Calculated properties

r2SCAN meta-GGA predicts that CaMn$_2$AsN (Cmcm) has a m$_h$* along c of 0.56 mₑ, a m*$_h$,a of 3.1 mₑ and a b-axis hole mass m$_h$,b of 12 mₑ. r2SCAN meta-GGA predicts that Ti$_5$Ga$_2$Si$_2$ (Cmce) has a Bader volume averaged over Ti sites of 11.3 Å³, a Bader volume averaged over Ga sites of 23.0 Å³ and a Bader volume averaged over Si sites of 20.5 Å³. r2SCAN meta-GGA gives AcMg$_2$Ag (Cmcm) a density of electronic states at ε$_F$ of 0.56 per eV per atom. r2SCAN meta-GGA predicts that YIrAs (I4$_1$md) has an E$_{form}$ of -1.11 eV per atom.